Calculated properties

| Compound | Case | Theory | Remark | log10 of the uptake rate ratio of Mo(110) to Si3N4 at 150 °C | log10 of the uptake rate ratio of Mo(110) to Si3N4 at 250 °C |
|---|---|---|---|---|---|
| bare Mo(110) versus amorphous Si3N4 with 4.3 NH2 and 4.3 NH per nm² | initial uptake of bis(tert-butylimido)bis(dimethylamido)molybdenum after the inhibitor acetylacetone (enol) (100 Pa; a layer with a one-molecule gap in each cell wherever it stays), precursor at 10 Pa | transition-state theory on optB88-vdW//r²SCAN+rVV10 (no better than guessing on published processes) | r2SCAN+rVV10 missed its lab check on sticking probabilities; first steps on ideal surfaces, not a film's selectivity; one patch of a glass that a learned potential made; the slab has a lower form; this approach missed its lab check on selectivity; uptake on Mo(110) may be too low | 15.7 | 11.9 |